- Ruddlesden-Popper Ba<sub>2</sub>PbO<sub>4</sub>: PBE formation energy from the elements -1.97 eV per atom
- BiSbTe<sub>3</sub> (R3m, No. 160): B3PW91 calculated direct band gap 0.643 eV
- TaO<sub>2</sub>Cl (P4/mmm, No. 123): r2SCAN atomic volume 18.5 A^3/atom
- Ca<sub>2</sub>TiZrO<sub>6</sub> (P4/mmm, No. 123): SevenNet-l3i5 (machine-learned potential) atomic volume 13.1 A^3/atom